DFT results

α-cristobalite SiO2(101) with 4.9 single silanols per nm², those unreacted O-H bonds that were held in place (3 per cell) around the step O-HfCl3* + HCOOH → O-HfCl2(O2CH)* + HCl (earlier: HfCl4 binds at O-H and loses Cl as HCl), 1.6 nm² cell
functional: finite-field PBEsol
remark: not checked against measurements; another conformer than in r2SCAN+rVV10; the product may have lower forms; each bond is taken as a local mode
summed infrared intensity of their stretches (after the step, field normal to the surface): 29 km/mol